Simulation summary

intermediate of the gas-phase reaction SiCl(CH3)3 + Si(NH2)(OSiH3)3 → Si(CH3)3(NH2) + SiCl(OSiH3)3, singlet, whose only reacting bonds are the old Si-N and the new Si-N; second reactant: a molecular model of an amino group on oxide; surface modeled: silicon oxynitride / PW6B95-D3(BJ)//ωB97X-D3(BJ) (remark: not checked against measurements) / H − H(separated reactants) at 298 K: 15.1 kJ/mol
product complex of the gas-phase ligand exchange Co(acac)2 + AlH3 → CoH(acac) + AlH2(acac), quartet; acac: acetylacetonate / r2SCAN-D4//ωB97X-D3(BJ) (remark: not checked against measurements) / H − H(separated reactants) at 298 K: -164.3 kJ/mol
reactant complex of the gas-phase oxidative addition MoCp2 + SiH4 → MoH(SiH3)Cp2, triplet electronic state / ωB97M-V//ωB97X-D3(BJ) (remark: not checked against measurements) / H − H(separated reactants) at 298 K: -9.3 kJ/mol
the product complex of the gas-phase abstraction MoOF4 + CH3 → MoOF3 + CH3F, doublet / r2SCAN-D4//ωB97X-D3(BJ) (remark: not checked against measurements) / H − H(separated reactants) at 298 K: -42.2 kJ/mol
reactant-complex minimum on the gas-phase potential energy surface for the oxidative addition Co(CO)3 + NH3 → CoH(NH2)(CO)3, spin-1/2 state / PBE0-D3(BJ)//ωB97X-D3(BJ) (remark: not checked against measurements) / H − H(separated reactants) at 298 K: -69.1 kJ/mol
product complex of the gas-phase reaction Hf(N(CH3)2)3Cp + cyclo[NHSiH2NHSiH2] → Hf(cyclo[NSiH2NHSiH2])(N(CH3)2)2Cp + HN(CH3)2, singlet; second reactant: a molecular model of a silazane ring of two Si; surface modeled: silicon nitride / PW6B95-D3(BJ)//ωB97X-D3(BJ) (remark: not checked against measurements; a structure keeps a stray imaginary mode) / H − H(separated reactants) at 298 K: -85.7 kJ/mol
intermediate of the gas-phase ligand exchange Pt(MeCp)(CH3)3 + AlH(CH3)2 → PtH(MeCp)(CH3)2 + Al(CH3)3, singlet, both breaking and forming bonds present / r2SCAN-D4//ωB97X-D3(BJ) (remark: not checked against measurements) / H − H(separated reactants) at 298 K: -51.0 kJ/mol
product complex of the gas-phase protolysis Mo(CH2CHCH2)Cp(CO)2 + HI → Mo(CH2CHCH2)I(CO)2 + CpH, spin singlet / PBE0-D3(BJ)//ωB97X-D3(BJ) (remark: not checked against measurements) / H − H(separated reactants) at 298 K: 10.8 kJ/mol
product adduct of the vapor-phase abstraction step RhF6 + H → RhF5 + HF, triplet electronic state / PW6B95-D3(BJ)//ωB97X-D3(BJ) (remark: not checked against measurements) / H − H(separated reactants) at 298 K: -458.3 kJ/mol
product complex of the gas-phase ligand exchange Cu(dmap)2 + SiH2Cl2 → Cu(dmap)Cl + SiH2ClOCH(CH2N(CH3)2)(CH3), doublet; dmap: 1-dimethylamino-2-propoxide / PBE0-D3(BJ)//ωB97X-D3(BJ) (remark: not checked against measurements) / H − H(separated reactants) at 298 K: -128.5 kJ/mol
the reactant complex of the gas-phase insertion Si(CH3)3(N(CH3)2) + SiF2 → CH3N(CH3)Si(CH3)2SiF2CH3, singlet / ωB97M-V//ωB97X-D3(BJ) (remark: not checked against measurements) / H − H(separated reactants) at 298 K: -79.1 kJ/mol
reactant complex of the gas-phase reaction Al(CH3CH(CH3)O)(CH3)2 + Si(OH)(CH3)(OSiH3)2 → Al(OSi(CH3)(OSiH3)2)(CH3CH(CH3)O)(CH3) + CH4, singlet; second reactant: a molecular model of a silanol beside a methyl; surface modeled: a low-k organosilicate / PBE0-D3(BJ)//ωB97X-D3(BJ) (remark: not checked against measurements) / H − H(separated reactants) at 298 K: -93.2 kJ/mol
reactant-side complex on the gas-phase pathway from HfI4 + Si(OH)(NH2)3 to Hf(OSi(NH2)3)I3 + HI, singlet; second reactant: a molecular model of a silanol on nitride; surface modeled: silicon nitride / r2SCAN-D4//ωB97X-D3(BJ) (remark: not checked against measurements) / H − H(separated reactants) at 298 K: -120.6 kJ/mol
product complex of the gas-phase ligand exchange Ni(CH2CHCH2)Cp + SiH2Cl2 → NiHCp + SiHCl2CH2CHCH2, spin singlet / r2SCAN-D4//ωB97X-D3(BJ) (remark: not checked against measurements) / H − H(separated reactants) at 298 K: -45.0 kJ/mol
post-reaction complex of the ligand exchange TiF4 + Zn(C2H5)2 → Ti(C2H5)F3 + Zn(C2H5)F in the gas phase, spin singlet / PBE0-D3(BJ)//ωB97X-D3(BJ) (remark: not checked against measurements) / H − H(separated reactants) at 298 K: -24.3 kJ/mol
entrance-channel complex of the gas-phase MoBr4 + SiH2Cl2 → MoBr3Cl + SiH2BrCl exchange reaction, triplet electronic state / PBE0-D3(BJ)//ωB97X-D3(BJ) (remark: not checked against measurements) / H − H(separated reactants) at 298 K: -10.2 kJ/mol
product complex (PC) for the abstraction NbF5(g) + SiCl3(g) → NbF4(g) + SiCl3F(g), spin-1/2 state / PW6B95-D3(BJ)//ωB97X-D3(BJ) (remark: not checked against measurements) / H − H(separated reactants) at 298 K: -148.0 kJ/mol
the reactant complex of the gas-phase protolysis Ru(C2H5)Cp(CO)2 + HCOOH → Ru(C2H5)(HCOO)(CO)2 + CpH, singlet / ωB97M-V//ωB97X-D3(BJ) (remark: not checked against measurements) / H − H(separated reactants) at 298 K: -24.1 kJ/mol
the reactant complex of the gas-phase reaction Al(CH3)3 + B(OH)(OSiH3)2 → Al(OB(OSiH3)2)(CH3)2 + CH4, singlet; second reactant: a molecular model of boron's hydroxyl; surface modeled: silica / PW6B95-D3(BJ)//ωB97X-D3(BJ) (remark: not checked against measurements) / H − H(separated reactants) at 298 K: -63.5 kJ/mol
reaction intermediate of MoF6 + Al(CH3)2Cl → MoClF5 + Al(CH3)2F (ligand exchange, gas phase), singlet, both breaking and forming bonds present / PW6B95-D3(BJ)//ωB97X-D3(BJ) (remark: not checked against measurements) / H − H(separated reactants) at 298 K: -42.4 kJ/mol
the reactant complex of the gas-phase reaction SiCl3(CH2CH2CH3) + SiF(OH)(OSiH3)2 → SiCl2(CH2CH2CH3)(OSiF(OSiH3)2) + HCl, singlet; second reactant: a molecular model of a silanol beside a fluoride; surface modeled: silica / PBE0-D3(BJ)//ωB97X-D3(BJ) (remark: not checked against measurements) / H − H(separated reactants) at 298 K: -26.4 kJ/mol
MoOF4···HOSiH2OSiH2OH reactant complex on the gas-phase reaction path to Mo(OSiH2OSiH2OH)(OH)F4, singlet; second reactant: a molecular model of a pair of neighbouring silanols; surface modeled: silica / ωB97M-V//ωB97X-D3(BJ) (remark: not checked against measurements) / H − H(separated reactants) at 298 K: -79.1 kJ/mol
product complex of the gas-phase reaction Hf(CH3O)(MeCp)2(CH3) + Si(NH2)4 → Hf(CH3O)(MeCp)2(NH2) + Si(CH3)(NH2)3, singlet; second reactant: a molecular model of an amino group; surface modeled: silicon nitride / PW6B95-D3(BJ)//ωB97X-D3(BJ) (remark: not checked against measurements) / H − H(separated reactants) at 298 K: -43.8 kJ/mol
the product complex of the gas-phase ligand exchange RhCl(PF3)2 + AlH3 → RhH(PF3)2 + AlH2Cl, singlet / PW6B95-D3(BJ)//ωB97X-D3(BJ) (remark: not checked against measurements) / H − H(separated reactants) at 298 K: -280.3 kJ/mol
reaction intermediate of ZrF4 + AlH(CH3)2 → ZrHF3 + Al(CH3)2F (ligand exchange, gas phase), singlet, both breaking and forming bonds present / r2SCAN-D4//ωB97X-D3(BJ) (remark: not checked against measurements) / H − H(separated reactants) at 298 K: -120.8 kJ/mol
the product complex of the gas-phase ligand exchange InCl3 + BH3 → InHCl2 + BH2Cl, singlet / r2SCAN-D4//ωB97X-D3(BJ) (remark: not checked against measurements) / H − H(separated reactants) at 298 K: -88.1 kJ/mol
the product complex of the gas-phase reaction Hf(N(CH3)2)3Cp + C6H5OH → Hf(OC6H5)(N(CH3)2)2Cp + HN(CH3)2, singlet; second reactant: a molecular model of a phenolic hydroxyl; surface modeled: an oxidised carbon mask, or a resist / ωB97M-V//ωB97X-D3(BJ) (remark: not checked against measurements) / H − H(separated reactants) at 298 K: -135.1 kJ/mol
product complex of the gas-phase abstraction WH2Cp2 + OH → WHCp2 + H2O, spin-1/2 state / ωB97M-V//ωB97X-D3(BJ) (remark: not checked against measurements; strong spin-orbit coupling is left out) / H − H(separated reactants) at 298 K: -210.9 kJ/mol
entrance-channel complex of the gas-phase TaF5 + Al(CH3)2Cl → TaClF4 + Al(CH3)2F exchange reaction, spin singlet / PBE0-D3(BJ)//ωB97X-D3(BJ) (remark: not checked against measurements) / H − H(separated reactants) at 298 K: -92.0 kJ/mol
the reactant complex of the gas-phase protolysis AlF3 + (CH3)2NNH2 → Al(CH3N(CH3)NH)F2 + HF, singlet / r2SCAN-D4//ωB97X-D3(BJ) (remark: not checked against measurements) / H − H(separated reactants) at 298 K: -190.0 kJ/mol
the reactant complex of the gas-phase ligand exchange MoO2(acac)2 + AlH3 → MoH(O)2(acac) + AlH2(acac), singlet; acac: acetylacetonate / r2SCAN-D4//ωB97X-D3(BJ) (ωB97X-V for some structures) (remark: not checked against measurements) / H − H(separated reactants) at 298 K: -128.4 kJ/mol
reactant complex of the gas-phase reaction MoO2Br2 + SiF(OH)(OSiH3)2 → MoO2(OSiF(OSiH3)2)Br + HBr, singlet; second reactant: a molecular model of a silanol beside a fluoride; surface modeled: silica / PBE0-D3(BJ)//ωB97X-D3(BJ) (remark: not checked against measurements) / H − H(separated reactants) at 298 K: -39.5 kJ/mol